Computed values

formula & system & method & remark & core-level C 1s binding-energy shift (relative to C bonded to 3 H and C in gaseous [Cu(iPr-amd)]2, C-C 1.53 Å) [eV] & initial-state part of the C 1s shift (relative to C bonded to 3 H and C in gaseous [Cu(iPr-amd)]2, C-C 1.53 Å) [eV] & final-state (screening) part of the C 1s shift (relative to C bonded to 3 H and C in gaseous [Cu(iPr-amd)]2, C-C 1.53 Å) [eV] \\
\hline
surface-hydroxylated (0001) α-Al$_{2}$O$_{3}$ (areal density of bridging OH = 15.3 nm⁻²) & C atom (in C8H17Cu2N2; bonded to 3 H and C; C-C 1.53 Å; one of 4 alike) of the adsorbed product of the step O-H* + [Cu(iPr-amd)]2 → O-Cu2(iPr-amd)* + HiPr-amd (iPr-amd = N,N'-diisopropylacetamidinato), surface coverage 0.73 nm⁻² & r2SCAN ΔSCF on r2SCAN+rVV10 geometries & not checked against measurements; the product may have lower forms & -0.62 & -0.01 & -0.61 \\